DFT results

χ-Fe<sub>5</sub>C<sub>2</sub>, (3 1 0) surface, C termination above Fe
functional: r2SCAN meta-GGA
m<sub>loc</sub> of the uppermost Fe sites: 2.63 Bohr magnetons

hexagonal elpasolite CrNaCs<sub>2</sub>F<sub>6</sub>, (01-12) surface, Cs termination above F
functional: r2SCAN+U
m<sub>loc</sub> of the uppermost Cr sites: 2.40 Bohr magnetons